## rutile stannic oxide, Pt atom occupying a Sn lattice site, charge +1, spin 1/2, about D2h symmetry, nucleus: Sn with 6 O at 2.05 to 2.16 Å, 3.73 Å from the atom with the most spin, mean of 4 alike
DD-PBE0 on HSE06 geometries results
remark: the isotropic part lacks core polarization
isotropic ¹¹⁹Sn hyperfine coupling a: 41.5 MHz
axial ¹¹⁹Sn hyperfine coupling b (A∥ = a + 2b): 1.57 MHz